triclinic K5Rb3Th2Se8 (space group #1); SevenNet-0 (machine-learned potential); excess enthalpy over a mechanical mixture of C2/m K4ThSe4 and C2/m Rb4ThSe4: 2.739 meV per atom